Computed values

amorphous SiO2 surface with an OH density of 4.1 nm⁻², reaction O-[C3H9Si]* + TiBr4 → O-TiBr3* + [C3H9Si]Br at a full inhibitor layer of (dimethylamino)trimethylsilane (bound by SiMe3(NMe2) + H* → SiC3H9* + C2H7N; 2.8 per nm²), at a gas pressure of 10 Pa, in a 1.45 nm² simulation cell by transition-state theory on HSE06-D3(BJ)//r²SCAN+rVV10 (remark: not checked against measurements; one patch of a glass that a learned potential made; the slab has a lower form; with estimated vibrations) => Arrhenius activation energy Ea with the adsorbed state as initial state, T = 400 °C 1.97 eV, base-10 logarithm of the unimolecular rate constant from the adsorbed state in s⁻¹ at 400 °C -2.6, log kb (base 10, backward reaction, s⁻¹) at 400 °C 1.0, log10 of the reaction probability at 400 °C -15.4
hydroxylated monoclinic ZrO2(-111), with 4.5 bridging OH per nm², carrying the product of Ru(acac)2(CO)2 → Ru(acac)(CO)2* + acac*, reaction Ru(acac)(CO)2* + H2 → RuH(CO)2* + Hacac, 1.33 nm² cell by r²SCAN+rVV10 (remark: the precursor's own reaction is doubtful) => net Bader charge of the reacting Ru atom at the TS 1.25 e
clean (110) facet of W, reaction MoO2Cl2 → MoO2Cl* + Cl* at a full inhibitor layer of butanethiol (bound by BuSH → C4H9S* + ½ H2; 6.1 per nm²), at a gas pressure of 10 Pa, in a 1.48 nm² simulation cell by transition-state theory on optB88-vdW//r²SCAN+rVV10 (remark: not checked against measurements; from a constrained structure, not a true saddle; the adsorbed precursor is ionized, so this holds only at about one per cell; the inhibitors move aside, over an unknown barrier; the top may be a constrained point on the way into the layer; with estimated vibrations) => log10 of net reaction events per site per second at 250 °C, disregarding competing reactions -20.6, log10 of net reaction events per site per second at 400 °C, disregarding competing reactions -16.1, log10 of net reaction events per site per second at 550 °C, disregarding competing reactions -13.2
amorphous HfO2 surface with an OH density of 6.7 nm⁻², reaction O-H* + SiH3(nBu) → O-SiH2(nBu)* + H2 (SiH3(nBu) = butylsilane), 1.19 nm² supercell by ωB97M-V//r²SCAN+rVV10 (remark: r2SCAN+rVV10 missed its lab check on barriers; a lower path may exist; one patch of a glass that a learned potential made) => activation energy from the adsorbed state 1.51 eV, ETS relative to the separated reactants 0.57 eV
clean (111) facet of Cu, reaction Ru(tmm)(CO)3 → Ru(tmm)(CO)2* + CO* (Ru(tmm)(CO)3 = tricarbonyl(trimethylenemethane)ruthenium) at a full inhibitor layer of HCOOH (bound by HCOOH → CHO2* + ½ H2; 6.7 per nm²), at a gas pressure of 10 Pa, in a 1.48 nm² simulation cell by transition-state theory on r²SCAN+rVV10 (remark: not checked against measurements; a lower path may exist; from a constrained structure, not a true saddle; the inhibitors move aside, over an unknown barrier; with estimated vibrations) => base-10 logarithm of the Arrhenius A factor for reaction from the adsorbed precursor state in s⁻¹ at 250 °C 12.6, base-10 logarithm of the unimolecular rate constant from the adsorbed state in s⁻¹ at 250 °C -3.2
clean (111) facet of Pt, tricarbonyl(trimethylenemethane)ruthenium adsorbed on a full inhibitor layer of pyridine (bound by pyridine → C5H4N* + ½ H2; 4.2 per nm²), 1.67 nm² supercell by transition-state theory on optB88-vdW//r²SCAN+rVV10 (remark: not checked against measurements; with estimated vibrations) => log10 of the molecular desorption rate constant in s⁻¹ at 150 °C 11.4, log10 of the molecular desorption rate constant in s⁻¹ at 250 °C 12.6
bare Ru(0001), reaction Hf(NMe2)4 → C8H23HfN4* + H* (by C-H scission; Hf(NMe2)4 = tetrakis(dimethylamido)hafnium) at a full inhibitor layer of CF3C2H4SH (bound by CF3C2H4SH → C3H4SF3* + ½ H2; 5.7 per nm²), 1.57 nm² cell, gas at 10 Pa by transition-state theory on rev-vdW-DF2//r²SCAN+rVV10 (remark: not checked against measurements; a surface atom is drawn up, over an unknown barrier; from a constrained structure, not a true saddle; the final products' energy is unknown; with estimated vibrations) => log10 of net reaction events per site per second at 150 °C, disregarding competing reactions -69.4, log10 of net reaction events per site per second at 250 °C, disregarding competing reactions -57.4, log10 of net reaction events per site per second at 350 °C, disregarding competing reactions -49.2
bare Ru(0001) versus amorphous SiO2 with 4.1 Si-CH3 per nm², initial uptake of bis(cyclopentadienyl)ruthenium with no inhibitor, precursor at 10 Pa by transition-state theory on rev-vdW-DF2//r²SCAN+rVV10 (no better than guessing on published processes) (remark: this method missed its lab check on sticking probabilities; first steps on ideal surfaces, not a film's selectivity; one patch of a glass that a learned potential made; the limits are for a further step that takes 1 s or no time; the slab may have a lower form; this approach missed its lab check on selectivity; uptake on Ru(0001) may be too high; uptake on methylated SiO2 may be too low) => lower limit of log10 of the uptake rate on Ru(0001) over that on methylated SiO2 (150 °C) 53.1, lower limit of log10 of the uptake rate on Ru(0001) over that on methylated SiO2 (250 °C) 43.7, lower limit of log10 of the uptake rate on Ru(0001) over that on methylated SiO2 (350 °C) 37.3, upper limit of log10 of the uptake rate on Ru(0001) over that on methylated SiO2 (150 °C) 62.4, upper limit of log10 of the uptake rate on Ru(0001) over that on methylated SiO2 (250 °C) 53.6, upper limit of log10 of the uptake rate on Ru(0001) over that on methylated SiO2 (350 °C) 47.7
clean TiC(100) surface, reaction Ru(dmbd)(CO)3 → C9H9O3Ru* + H* (by C-H scission; Ru(dmbd)(CO)3 = tricarbonyl(2,3-dimethylbutadiene)ruthenium), at a gas pressure of 10 Pa, in a 1.21 nm² simulation cell by transition-state theory on rev-vdW-DF2//r²SCAN+rVV10 (remark: this method missed its lab check on sticking probabilities; with estimated vibrations) => base-10 logarithm of the unimolecular rate constant from the adsorbed state in s⁻¹ at 250 °C 1.0
clean TiN(100) surface, reaction [C6H13BO2]* + Ru(tmm)(CO)3 → [C6H13BO2]Ru(tmm)(CO)2* + CO (Ru(tmm)(CO)3 = tricarbonyl(trimethylenemethane)ruthenium) at a full inhibitor layer of pinacolborane (bound by HBpin → HBpin*; 2.2 per nm²), less one molecule per cell,, at a gas pressure of 10 Pa, in a 1.78 nm² simulation cell by transition-state theory on r²SCAN+rVV10 (remark: not checked against measurements; from a constrained structure, not a true saddle; its electronic state is in doubt; with estimated vibrations) => base-10 logarithm of the Arrhenius A factor for reaction from the adsorbed precursor state in s⁻¹ at 250 °C 13.1, base-10 logarithm of the unimolecular rate constant from the adsorbed state in s⁻¹ at 250 °C -12.6
amorphous Si3N4 with 4.3 NH2 and 4.3 NH per nm², reaction NH2* + ethanedithiol → C2H5S2* + NH3 (ethanedithiol = 1,2-ethanedithiol), 1.16 nm² cell, gas at 10 Pa by transition-state theory on optB88-vdW//r²SCAN+rVV10 (remark: r2SCAN+rVV10 missed its lab check on sticking probabilities; its edge-sharing tetrahedra may be unusually reactive; one patch of a glass that a learned potential made; the saddle covers only part of the step; the slab has a lower form) => log kb (base 10, backward reaction, s⁻¹) at 250 °C 2.4
clean (110) facet of Mo, MoF6 adsorbed on a full inhibitor layer of (dimethylamino)trimethylsilane (bound by SiMe3(NMe2) → SiC5H14N* + ½ H2; 2.0 per nm²), less one molecule per cell,, 1.54 nm² supercell by r²SCAN+rVV10 => minimum F(molecule)–Mo(surface) distance 2.08 Å, precursor Mo height above the top non-hydrogen atom of the undisturbed layer -1.3 Å, net Bader charge on the adsorbed molecule -1.66 e
amorphous Al2O3 with 7.2 OH per nm², Mo(CO)6 adsorbed on a full inhibitor layer of trimethoxy(phenyl)silane (bound by SiPh(OMe)3 + H* → SiC8H11O2* + CH4O; 1.8 per nm²), less one molecule per cell,, 1.11 nm² cell by transition-state theory on rev-vdW-DF2//r²SCAN+rVV10 (remark: not checked against measurements; one patch of a glass that a learned potential made; the slab has a lower form; with estimated vibrations) => Arrhenius Ea for molecular desorption at 250 °C 0.61 eV, log10 of the molecular desorption rate constant in s⁻¹ at 150 °C 10.1, log10 of the molecular desorption rate constant in s⁻¹ at 250 °C 11.5, log10 of the molecular desorption rate constant in s⁻¹ at 350 °C 12.4
amorphous MoO3 with 4.1 OH per nm² (a model of molybdenum's native oxide), reaction Ru(EtCp)2 → C14H17Ru* + H* (by C-H scission; Ru(EtCp)2 = bis(ethylcyclopentadienyl)ruthenium) at a full inhibitor layer of aniline (bound by aniline + OH* → C6H6N* + H2O; 2.7 per nm²), less one molecule per cell,, 1.46 nm² cell by rev-vdW-DF2//r²SCAN+rVV10 (remark: not checked against measurements; a structure isn't fully relaxed; its electronic state is in doubt; one patch of a glass that a learned potential made) => ΔE_rxn (separated reactants → adsorbed products) -0.09 eV